DFT results

BLYP predicts that Yb2CdS4 (space group Fd-3m) has an Yb spin moment of 0.47 μB.